{"formula": "amorphous SiO₂ surface carrying 4.1 × 10¹⁴ OH/cm²", "case": "band of the rock of CH3 bonded to N (mixed with the antisymmetric N-C stretch of CH3 bonded to N; the 2nd highest in wavenumber of 4 such; 2 modes per cell) at the reacting site before the step O-H* + O-SiMe2(NMe2)* → (O)2SiMe2* + HNMe2 (earlier: SiMe2(NMe2)2 binds at O-H and loses NMe2 as HNMe2), 1.5 nm² cell", "xc": "r²SCAN+rVV10", "remark": "one small patch, and a learned potential made the glass", "proportion of the band due to the named motion [%]": 57}